Relaxed structures from a DFT study of an N vacancy near the interface of HfO2 on GaN(0001)

They can include metastable forms and reference structures, such as a clean host or a free molecule. Learned potentials proposed many of the starting structures, and made any amorphous part.

A periodic cell (Ga75H4Hf36N74O73, charge -3), relaxed in r2SCAN:
262
Lattice="11.4785 0 0 -0.4415 11.47 0 0.3635 -0.1144 23.3649" pbc="T T T"
N 8.93 2.575 0.034
N 2.575 3.936 0.045
N 4.908 6.334 0.024
N 6.716 0.411 0.071
N 0.567 1.552 0.149
N 5.782 3.346 0.057
N 10.939 4.7 0.071
N 1.823 6.999 0.065
N 10.249 7.856 0.086
N 4.173 9.345 0.141
N 1 10.227 0.089
N 7.003 8.614 0.189
N 7.999 5.62 0.256
N 9.327 10.902 0.326
N 3.666 0.96 0.355
Ga 4.364 4.543 0.716
Ga 1.244 5.223 0.737
Ga 0.566 8.396 0.736
Ga 8.48 0.822 0.788
Ga 10.72 2.883 0.793
Ga 7.545 3.77 0.782
Ga 9.826 6.09 0.824
Ga 3.55 7.578 0.832
Ga 8.817 9.055 0.752
Ga 5.84 10.061 0.834
Ga 2.799 10.573 0.768
Ga 5.388 1.603 0.884
Ga 2.237 2.184 0.892
Ga 6.615 6.842 0.946
Ga -0.331 11.351 0.996
N 1.319 5.231 2.63
N 8.466 0.742 2.746
N 10.656 2.959 2.747
N 7.564 3.801 2.747
N 4.426 4.569 2.699
N 3.621 7.628 2.707
N 0.535 8.35 2.689
N 8.892 9.108 2.731
N 2.726 10.653 2.741
N 5.371 1.533 2.807
N 2.26 2.24 2.819
N 9.766 6.084 2.758
N 6.655 6.839 2.844
N 5.839 9.97 2.773
N -0.367 11.381 2.883
Ga 6.707 0.26 3.435
Ga 3.591 0.961 3.419
Ga 8.892 2.518 3.416
Ga 5.773 3.339 3.403
Ga 2.653 4.073 3.406
Ga 11.081 4.774 3.386
Ga 8.016 5.583 3.44
Ga 4.847 6.351 3.442
Ga 10.27 7.866 3.413
Ga 7.133 8.65 3.421
Ga 4.057 9.396 3.394
Ga 9.314 10.889 3.422
Ga 0.495 1.724 3.464
Ga 0.991 10.07 3.457
Ga 1.848 7.004 3.564
N 10.973 4.736 5.326
N 4.106 9.505 5.33
N 6.703 0.263 5.374
N 3.572 1.016 5.367
N 0.48 1.733 5.404
N 8.86 2.508 5.375
N 5.764 3.338 5.356
N 2.629 4.123 5.364
N 7.974 5.607 5.389
N 4.83 6.415 5.385
N 10.261 7.877 5.364
N 7.144 8.651 5.376
N 0.95 10.103 5.396
N 9.32 10.917 5.376
Ga 1.225 5.593 5.875
Ga 3.323 7.756 5.922
Ga 8.459 0.728 6.018
Ga 5.349 1.524 5.962
Ga 2.243 2.319 5.98
Ga 10.633 3.012 6.028
Ga 7.55 3.814 5.989
Ga 4.401 4.627 5.982
Ga 9.786 6.109 5.997
Ga 6.616 6.883 6.006
Ga 8.936 9.117 6.02
Ga 5.825 9.935 6.001
Ga 2.705 10.663 5.986
Ga 11.112 11.382 5.995
Ga 0.755 8.117 6.118
N 5.377 1.496 7.915
N 2.269 2.266 7.938
N 4.475 4.572 7.942
N 11.53 -0.017 7.966
N 8.463 0.717 7.983
N 10.655 3.037 8.018
N 7.573 3.795 7.954
N 1.37 5.313 8.048
N 9.764 6.096 7.988
N 6.668 6.873 7.982
N 3.59 7.627 8.032
N 8.882 9.149 7.996
N 5.802 9.917 7.963
N 2.712 10.677 7.956
N 0.456 8.397 8.138
Ga 3.607 0.996 8.527
Ga 5.788 3.281 8.524
Ga 2.705 4.056 8.545
Ga 6.682 0.217 8.584
Ga 0.523 1.75 8.592
Ga 8.883 2.502 8.582
Ga 11.098 4.848 8.633
Ga 7.996 5.595 8.577
Ga 4.889 6.362 8.594
Ga 1.815 7.109 8.606
Ga 7.117 8.661 8.633
Ga 4.036 9.398 8.594
Ga 0.935 10.181 8.585
Ga 9.353 10.916 8.642
Ga 10.182 7.874 8.675
N 6.695 0.205 10.544
N 3.64 1.006 10.467
N 5.811 3.252 10.465
N 2.773 4.027 10.511
N 7.969 5.584 10.548
N 0.932 10.213 10.541
N 0.558 1.764 10.592
N 8.886 2.48 10.57
N 4.881 6.346 10.593
N 7.106 8.682 10.604
N 4.029 9.426 10.578
N 9.371 10.931 10.626
N 11.085 4.857 10.691
N 1.791 7.113 10.664
N 10.156 7.874 10.664
Ga 2.369 2.264 11.126
Ga 10.667 3.032 11.079
Ga 7.542 3.782 11.052
Ga 4.527 4.525 11.131
Ga 1.462 5.271 11.13
Ga 6.66 6.894 11.143
Ga 0.455 8.448 11.114
Ga 2.704 10.72 11.092
Ga 8.437 0.669 11.169
Ga 5.389 1.494 11.157
Ga 3.564 7.657 11.184
Ga 11.572 -0.02 11.269
Ga 9.686 6.111 11.328
Ga 5.764 9.944 11.275
Ga 8.862 9.16 11.374
O 10.594 2.798 12.945
O 7.515 3.67 12.934
H 8.809 9.277 12.927
O 2.508 11.029 12.886
O 5.364 1.29 12.969
O 2.522 2.37 13.036
O 4.834 4.228 12.969
O 2.086 5.248 12.968
O 6.42 6.917 13.002
O 0.617 8.643 13.019
O 8.305 0.613 13.11
O 9.197 6.207 13.112
O 3.396 7.885 13.101
O 0.327 0.082 13.155
O 5.645 9.943 13.15
Hf 8.816 2.471 13.912
Hf 1.549 7.049 13.861
Hf 0.707 1.935 13.981
Hf 6.471 5.12 14.086
Hf 3.917 0.84 14.169
Hf 5.146 8.05 14.183
Hf 3.371 4.358 14.349
Hf 1.235 10.194 14.344
O 4.723 6.048 14.627
Hf 6.888 11.085 14.635
O 11.446 5.989 14.679
Hf 9.442 6.179 15.036
O 6.827 9.007 14.988
O 8.962 4.101 15.078
O 1.869 0.817 15.177
O 1.5 3.419 15.195
O 3.084 10.465 15.19
O 10.468 1.84 15.378
O 2.425 5.926 15.425
O 5.574 0.403 15.546
O 7.758 1.708 15.531
O 3.988 2.542 15.471
O 1.477 8.269 15.479
O 7.45 6.33 15.598
O 6.053 4.107 15.776
O -0.146 10.148 15.809
O 8.561 10.726 15.868
O 4.315 8.403 16.122
O 9.7 7.94 16.244
Hf 0.712 4.95 16.324
Hf 10.732 0.18 16.672
Hf 6.013 2.24 16.695
Hf 7.842 8.854 16.666
Hf 9.387 3.137 16.926
O 10.023 5.24 16.874
Hf 4.21 10.418 16.863
Hf 2.994 7.156 16.98
Hf 2.509 2.223 17.053
O 6.254 10.191 17.136
Hf 0.001 8.594 17.202
O 4.675 5.875 17.293
O 2.444 4.366 17.36
Hf 6.697 5.47 17.433
O 0.715 6.594 17.529
O 0.862 1.156 17.568
O 7.55 3.46 17.598
O 11.442 3.539 17.554
O 3.567 0.539 17.708
O 6.897 7.526 17.915
O 2.057 8.923 17.857
O 9.808 1.422 18.049
O 4.448 2.858 18.1
O 10.645 10.212 18.203
O 6.13 0.939 18.339
O 8.209 9.606 18.668
Hf 3.845 4.763 18.787
O 8.447 5.832 18.789
O 4.438 9.855 18.847
Hf 10.429 5.666 18.869
O 3.081 6.746 19.03
O 10.426 7.694 19.107
Hf 11.542 2.256 19.188
Hf 6.392 10.595 19.176
O 2.153 2.687 19.285
O 5.877 4.889 19.264
Hf 4.34 1.197 19.622
O 10.092 3.739 19.589
Hf 7.933 7.608 19.712
Hf 2.863 8.945 19.71
Hf 9.651 10.504 19.959
O 11.407 0.578 20.324
O 8.364 0.199 20.442
O 6.447 8.939 20.436
O 2.348 10.716 20.374
O 1.371 5.113 20.643
O 5.72 0.099 20.737
O 5.55 2.546 20.689
O 1.338 7.9 20.797
O 3.895 4.716 20.931
O 10.076 5.92 21.04
O 9.045 8.768 21.004
O 6.933 6.477 21.148
O 4.006 7.909 21.089
Hf 6.144 4.464 21.2
O 11.169 9.883 21.246
O 2.965 1.497 21.313
O 11.683 2.87 21.262
O 7.926 3.467 21.252
Hf 10.843 7.859 21.327
Hf 2.156 3.352 21.415
Hf 2.621 6.446 21.387
Hf 7.095 1.385 21.522
Hf 1.451 -0.051 21.648
Hf 9.994 3.935 21.658
Hf 5.783 8.032 22.063
H 8.259 5.748 22.631
H 3.999 0.95 22.703
H 9.792 10.782 22.68

A periodic cell (Ga75H4Hf36N74O73, charge -2, net moment 1 μB), relaxed in r2SCAN:
262
Lattice="11.4785 0 0 -0.4415 11.47 0 0.3635 -0.1144 23.3649" pbc="T T T"
N 4.93 6.343 0.024
N 6.735 0.426 0.068
N 8.958 2.595 0.055
N 5.792 3.361 0.067
N 2.58 3.962 0.084
N 10.983 4.718 0.108
N 1.846 7.017 0.077
N 10.269 7.867 0.091
N 4.191 9.365 0.134
N 1.013 10.24 0.096
N 0.585 1.571 0.171
N 7.021 8.627 0.181
N 8.027 5.627 0.251
N 9.346 10.918 0.327
N 3.678 0.977 0.364
Ga 4.379 4.555 0.718
Ga 0.583 8.41 0.728
Ga 8.834 9.069 0.738
Ga 8.499 0.839 0.784
Ga 10.745 2.903 0.81
Ga 7.558 3.78 0.781
Ga 1.274 5.261 0.785
Ga 9.851 6.1 0.828
Ga 3.582 7.599 0.804
Ga 5.86 10.075 0.819
Ga 2.814 10.588 0.761
Ga 5.404 1.615 0.88
Ga 2.253 2.201 0.907
Ga 6.642 6.852 0.926
Ga -0.314 11.367 1
N 8.485 0.756 2.745
N 7.577 3.807 2.748
N 4.44 4.574 2.705
N 1.359 5.314 2.713
N 3.678 7.646 2.679
N 0.555 8.357 2.701
N 8.908 9.119 2.723
N 2.736 10.664 2.743
N 5.383 1.537 2.806
N 2.272 2.265 2.838
N 10.684 2.986 2.771
N 9.786 6.089 2.767
N 6.687 6.847 2.826
N 5.861 9.983 2.764
N -0.35 11.391 2.893
Ga 6.724 0.272 3.429
Ga 3.603 0.974 3.417
Ga 8.91 2.53 3.414
Ga 5.787 3.34 3.399
Ga 2.672 4.093 3.428
Ga 11.106 4.797 3.412
Ga 8.032 5.584 3.432
Ga 4.893 6.347 3.411
Ga 10.271 7.874 3.4
Ga 7.148 8.658 3.407
Ga 4.085 9.42 3.373
Ga 9.325 10.898 3.418
Ga 0.509 1.733 3.473
Ga 1.935 7.104 3.528
Ga 1.002 10.082 3.459
N 4.088 9.477 5.319
N 6.701 0.252 5.369
N 3.566 1.009 5.366
N 0.486 1.721 5.412
N 8.868 2.508 5.375
N 5.763 3.323 5.353
N 2.617 4.156 5.389
N 11 4.747 5.356
N 7.978 5.591 5.381
N 4.878 6.383 5.356
N 10.213 7.866 5.355
N 7.135 8.649 5.363
N 0.95 10.044 5.407
N 9.323 10.914 5.372
Ga 3.384 7.679 5.81
Ga 8.458 0.724 6.016
Ga 5.348 1.513 5.962
Ga 2.244 2.322 5.984
Ga 10.637 3.004 6.034
Ga 7.547 3.802 5.989
Ga 4.414 4.614 5.981
Ga 1.208 5.56 6.027
Ga 9.762 6.092 6.004
Ga 6.637 6.878 5.999
Ga 8.911 9.125 6.019
Ga 5.814 9.925 5.993
Ga 2.702 10.652 5.984
Ga 11.115 11.364 5.999
Ga 0.611 8.083 6.104
N 5.37 1.488 7.91
N 2.264 2.261 7.937
N 4.468 4.566 7.935
N 3.548 7.614 7.94
N 2.701 10.669 7.945
N 11.524 -0.027 7.962
N 8.454 0.709 7.977
N 10.648 3.029 8.02
N 7.566 3.788 7.95
N 9.752 6.089 7.99
N 6.656 6.869 7.971
N 8.874 9.144 7.99
N 5.788 9.906 7.951
N 1.354 5.297 8.067
N 0.449 8.385 8.1
Ga 3.602 0.988 8.525
Ga 5.783 3.273 8.523
Ga 6.673 0.207 8.58
Ga 0.517 1.74 8.594
Ga 8.873 2.493 8.583
Ga 2.707 4.041 8.554
Ga 7.979 5.588 8.579
Ga 4.868 6.364 8.567
Ga 1.802 7.105 8.616
Ga 7.107 8.656 8.629
Ga 4.019 9.379 8.565
Ga 0.927 10.171 8.577
Ga 9.344 10.912 8.642
Ga 11.071 4.834 8.656
Ga 10.169 7.868 8.675
N 6.685 0.196 10.536
N 3.631 0.998 10.461
N 5.8 3.247 10.459
N 2.761 4.022 10.509
N 7.957 5.578 10.543
N 4.017 9.41 10.549
N 0.923 10.2 10.529
N 0.551 1.757 10.586
N 8.876 2.474 10.566
N 4.863 6.349 10.564
N 1.782 7.108 10.644
N 7.098 8.675 10.594
N 9.364 10.925 10.621
N 11.076 4.849 10.691
N 10.152 7.868 10.653
Ga 2.361 2.256 11.128
Ga 10.658 3.019 11.081
Ga 7.531 3.774 11.051
Ga 4.518 4.525 11.122
Ga 1.454 5.266 11.137
Ga 6.645 6.889 11.132
Ga 0.447 8.443 11.121
Ga 2.697 10.71 11.083
Ga 8.426 0.661 11.169
Ga 5.38 1.487 11.153
Ga 3.554 7.652 11.187
Ga 11.565 -0.027 11.268
Ga 9.673 6.106 11.324
Ga 5.751 9.934 11.264
Ga 8.852 9.154 11.368
O 10.588 2.793 12.942
O 7.507 3.667 12.929
H 8.806 9.264 12.92
O 2.503 11.022 12.875
O 5.358 1.288 12.963
O 2.511 2.372 13.033
O 4.822 4.232 12.957
O 2.074 5.251 12.965
O 6.404 6.91 12.987
O 0.611 8.635 13.014
O 0.323 0.081 13.149
O 8.298 0.61 13.104
O 9.195 6.206 13.103
O 3.388 7.877 13.092
O 5.63 9.933 13.136
Hf 8.808 2.469 13.91
Hf 1.541 7.048 13.872
Hf 0.7 1.934 13.986
Hf 6.465 5.118 14.084
Hf 3.912 0.834 14.164
Hf 5.141 8.049 14.179
Hf 3.367 4.357 14.347
Hf 1.229 10.195 14.341
O 4.716 6.043 14.624
Hf 6.882 11.086 14.633
O 11.441 5.987 14.678
Hf 9.435 6.182 15.031
O 6.825 9.008 14.976
O 8.953 4.101 15.072
O 1.869 0.812 15.169
O 1.492 3.416 15.204
O 3.08 10.458 15.182
O 10.463 1.845 15.381
O 2.422 5.924 15.427
O 5.566 0.4 15.541
O 7.75 1.702 15.524
O 3.984 2.541 15.462
O 1.466 8.272 15.48
O 7.442 6.331 15.587
O 6.048 4.105 15.773
O -0.147 10.155 15.81
O 8.56 10.732 15.864
O 4.31 8.396 16.118
O 9.701 7.945 16.236
Hf 0.707 4.955 16.326
Hf 10.728 0.185 16.677
Hf 6.011 2.236 16.691
Hf 7.843 8.856 16.655
Hf 9.383 3.142 16.921
O 10.009 5.251 16.864
Hf 4.204 10.411 16.858
Hf 2.996 7.147 16.989
Hf 2.52 2.225 17.05
O 6.252 10.191 17.125
Hf 0.001 8.595 17.195
O 4.671 5.871 17.3
O 2.44 4.364 17.364
Hf 6.694 5.468 17.431
O 0.716 6.597 17.53
O 0.857 1.188 17.561
O 7.548 3.458 17.592
O 11.419 3.582 17.595
O 3.566 0.536 17.709
O 6.912 7.521 17.908
O 2.066 8.92 17.858
O 9.811 1.431 18.052
O 4.447 2.855 18.098
O 10.659 10.215 18.206
O 6.13 0.941 18.337
O 8.22 9.61 18.655
Hf 3.842 4.754 18.796
O 8.446 5.814 18.796
O 4.445 9.849 18.843
Hf 10.426 5.644 18.868
O 3.083 6.74 19.043
O 10.408 7.678 19.11
Hf 11.548 2.266 19.2
Hf 6.399 10.597 19.162
O 2.16 2.696 19.303
O 5.877 4.885 19.264
Hf 4.339 1.195 19.623
O 10.087 3.732 19.623
Hf 7.957 7.608 19.697
Hf 2.87 8.95 19.71
Hf 9.658 10.507 19.957
O 11.414 0.583 20.328
O 8.37 0.2 20.434
O 6.464 8.941 20.42
O 2.359 10.728 20.369
O 5.724 0.095 20.732
O 5.554 2.546 20.691
O 1.377 5.113 20.66
O 1.346 7.903 20.801
O 3.902 4.716 20.946
O 9.054 8.775 21.004
O 10.087 5.919 21.054
O 6.947 6.482 21.142
O 4.017 7.916 21.093
Hf 6.155 4.464 21.195
O 11.182 9.885 21.244
O 2.972 1.504 21.329
O 11.69 2.871 21.282
O 7.934 3.461 21.266
Hf 10.85 7.859 21.32
Hf 2.158 3.357 21.438
Hf 2.631 6.45 21.386
Hf 7.099 1.38 21.507
Hf 1.46 -0.045 21.642
Hf 10.002 3.938 21.674
Hf 5.806 8.038 22.041
H 8.29 5.752 22.626
H 4.001 0.972 22.712
H 9.817 10.802 22.681

A periodic cell (Ga75H4Hf36N74O73, charge -1), relaxed in r2SCAN:
262
Lattice="11.4785 0 0 -0.4415 11.47 0 0.3635 -0.1144 23.3649" pbc="T T T"
N 4.946 6.351 0.032
N 6.749 0.437 0.068
N 8.981 2.612 0.075
N 5.8 3.372 0.076
N 2.581 3.985 0.124
N 1.866 7.031 0.101
N 10.286 7.876 0.102
N 4.204 9.381 0.136
N 1.02 10.246 0.111
N 0.598 1.586 0.193
N 11.024 4.733 0.151
N 8.05 5.631 0.249
N 7.034 8.638 0.177
N 9.361 10.931 0.331
N 3.686 0.989 0.374
Ga 4.39 4.564 0.72
Ga 0.598 8.418 0.732
Ga 8.848 9.08 0.729
Ga 8.514 0.852 0.781
Ga 10.765 2.92 0.828
Ga 7.568 3.788 0.781
Ga 1.3 5.295 0.835
Ga 9.869 6.108 0.832
Ga 3.608 7.616 0.792
Ga 5.875 10.086 0.81
Ga 2.824 10.599 0.76
Ga 5.415 1.624 0.877
Ga 2.266 2.214 0.923
Ga 6.665 6.86 0.911
Ga -0.301 11.38 1.008
N 8.499 0.766 2.747
N 4.451 4.574 2.712
N 3.727 7.66 2.669
N 0.577 8.354 2.732
N 8.921 9.129 2.719
N 5.391 1.539 2.806
N 10.705 3.007 2.794
N 7.587 3.81 2.751
N 1.394 5.386 2.801
N 9.801 6.092 2.777
N 6.716 6.852 2.813
N 5.878 9.994 2.761
N 2.741 10.671 2.751
N 2.28 2.284 2.856
N -0.339 11.396 2.905
Ga 6.737 0.28 3.425
Ga 3.611 0.983 3.417
Ga 8.923 2.539 3.416
Ga 5.799 3.337 3.397
Ga 2.69 4.103 3.448
Ga 11.121 4.814 3.433
Ga 8.045 5.583 3.427
Ga 4.937 6.338 3.384
Ga 10.267 7.879 3.394
Ga 7.16 8.664 3.396
Ga 4.107 9.441 3.36
Ga 9.332 10.905 3.418
Ga 0.519 1.739 3.483
Ga 2.01 7.178 3.506
Ga 1.008 10.092 3.467
N 4.924 6.344 5.33
N 4.064 9.444 5.317
N 6.696 0.24 5.367
N 3.56 1 5.367
N 0.487 1.712 5.421
N 8.874 2.508 5.377
N 5.762 3.306 5.351
N 2.612 4.171 5.409
N 11.023 4.764 5.381
N 7.979 5.574 5.377
N 10.155 7.855 5.351
N 7.12 8.646 5.353
N 0.944 10 5.422
N 9.321 10.911 5.372
Ga 3.46 7.609 5.722
Ga 8.454 0.722 6.017
Ga 5.345 1.5 5.964
Ga 2.241 2.318 5.991
Ga 10.64 3.003 6.042
Ga 7.542 3.79 5.991
Ga 4.423 4.593 5.98
Ga 9.74 6.075 6.015
Ga 6.657 6.87 5.995
Ga 8.88 9.134 6.022
Ga 5.799 9.915 5.988
Ga 2.693 10.645 5.984
Ga 11.109 11.356 6.007
Ga 1.205 5.539 6.109
Ga 0.481 8.086 6.105
N 3.497 7.602 7.837
N 5.358 1.481 7.909
N 2.254 2.256 7.939
N 7.555 3.782 7.948
N 4.455 4.559 7.929
N 5.77 9.896 7.941
N 2.684 10.664 7.938
N 11.511 -0.033 7.963
N 8.44 0.703 7.975
N 10.636 3.025 8.023
N 9.735 6.084 7.994
N 6.638 6.867 7.961
N 8.86 9.141 7.989
N 1.334 5.289 8.088
N 0.432 8.378 8.074
Ga 3.592 0.981 8.528
Ga 5.773 3.266 8.524
Ga 4.84 6.364 8.534
Ga 3.996 9.365 8.536
Ga 6.659 0.198 8.58
Ga 0.506 1.735 8.6
Ga 8.859 2.486 8.587
Ga 2.699 4.03 8.561
Ga 7.958 5.582 8.584
Ga 1.779 7.101 8.619
Ga 7.091 8.652 8.627
Ga 0.912 10.168 8.576
Ga 9.329 10.909 8.647
Ga 11.044 4.824 8.677
Ga 10.148 7.863 8.682
N 6.67 0.189 10.532
N 3.618 0.991 10.459
N 5.786 3.244 10.456
N 2.745 4.018 10.507
N 7.939 5.574 10.54
N 4.838 6.354 10.528
N 3.998 9.394 10.518
N 0.908 10.191 10.522
N 0.539 1.752 10.584
N 8.863 2.468 10.566
N 1.769 7.106 10.624
N 10.14 7.863 10.648
N 7.084 8.671 10.586
N 9.35 10.921 10.62
N 11.06 4.844 10.696
Ga 2.35 2.25 11.133
Ga 10.644 3.011 11.088
Ga 7.516 3.768 11.055
Ga 4.505 4.527 11.112
Ga 1.441 5.262 11.141
Ga 6.623 6.886 11.121
Ga 0.433 8.438 11.127
Ga 2.685 10.7 11.076
Ga 8.411 0.655 11.173
Ga 5.367 1.482 11.152
Ga 3.537 7.647 11.188
Ga 11.553 -0.032 11.27
Ga 9.654 6.102 11.327
Ga 5.732 9.926 11.255
Ga 8.837 9.15 11.366
O 10.578 2.786 12.944
O 7.496 3.662 12.928
O 4.809 4.24 12.943
H 8.796 9.252 12.917
O 2.497 11.014 12.867
O 5.348 1.288 12.96
O 2.498 2.373 13.031
O 2.061 5.255 12.96
O 6.379 6.905 12.971
O 0.601 8.627 13.011
O 0.317 0.079 13.146
O 8.286 0.607 13.102
O 9.179 6.204 13.102
O 3.375 7.87 13.082
O 5.607 9.922 13.123
Hf 8.797 2.467 13.914
Hf 1.529 7.045 13.882
Hf 0.691 1.932 13.993
Hf 6.458 5.119 14.082
Hf 3.905 0.828 14.162
Hf 5.128 8.049 14.175
Hf 3.36 4.356 14.341
Hf 1.22 10.194 14.34
O 4.707 6.038 14.623
Hf 6.874 11.086 14.637
O 11.431 5.982 14.677
Hf 9.426 6.183 15.031
O 6.816 9.009 14.966
O 8.941 4.1 15.071
O 1.867 0.807 15.165
O 1.483 3.413 15.21
O 3.073 10.45 15.175
O 10.456 1.847 15.386
O 2.414 5.92 15.428
O 5.555 0.395 15.54
O 7.741 1.696 15.524
O 3.979 2.541 15.456
O 1.452 8.274 15.481
O 7.43 6.335 15.582
O 6.042 4.103 15.77
O 11.326 10.161 15.812
O 8.554 10.732 15.864
O 4.301 8.387 16.116
O 9.697 7.946 16.234
Hf 0.699 4.955 16.329
Hf 7.837 8.851 16.646
Hf 10.719 0.186 16.684
Hf 6.005 2.233 16.689
Hf 9.376 3.143 16.922
O 9.996 5.257 16.861
Hf 4.193 10.401 16.856
Hf 2.524 2.225 17.047
Hf 2.992 7.135 16.997
O 6.245 10.187 17.117
Hf 0.001 8.595 17.191
O 4.662 5.861 17.306
O 2.432 4.36 17.37
Hf 6.685 5.465 17.429
O 0.72 6.599 17.526
O 0.85 1.21 17.558
O 7.54 3.455 17.59
O 11.398 3.612 17.627
O 3.561 0.531 17.71
O 6.915 7.515 17.905
O 2.071 8.916 17.859
O 9.809 1.436 18.057
O 4.442 2.851 18.097
O 10.667 10.215 18.21
O 6.128 0.941 18.339
O 8.224 9.608 18.646
Hf 3.832 4.742 18.808
O 8.442 5.801 18.805
O 4.446 9.845 18.843
Hf 10.418 5.624 18.87
O 3.082 6.734 19.058
O 10.406 7.662 19.116
Hf 11.55 2.271 19.21
Hf 6.401 10.595 19.15
O 2.16 2.708 19.322
O 5.872 4.88 19.265
Hf 4.338 1.188 19.625
O 10.079 3.723 19.65
Hf 7.968 7.606 19.688
Hf 2.874 8.947 19.712
Hf 9.661 10.505 19.958
O 11.419 0.584 20.335
O 8.373 0.196 20.427
O 6.473 8.942 20.411
O 2.364 10.731 20.369
O 5.725 0.088 20.73
O 5.556 2.542 20.692
O 1.383 5.114 20.686
O 1.354 7.904 20.816
O 3.907 4.713 20.963
O 9.059 8.775 21.003
O 10.096 5.913 21.07
O 6.953 6.484 21.142
O 4.025 7.918 21.101
Hf 6.162 4.458 21.189
O 11.189 9.883 21.247
O 2.974 1.506 21.343
O 11.691 2.871 21.302
O 7.939 3.45 21.277
Hf 10.855 7.856 21.316
Hf 2.64 6.449 21.397
Hf 7.101 1.371 21.495
Hf 2.155 3.359 21.46
Hf 1.465 -0.046 21.64
Hf 10.004 3.938 21.688
Hf 5.822 8.041 22.027
H 8.316 5.756 22.622
H 3.997 0.987 22.722
H 9.838 10.817 22.685
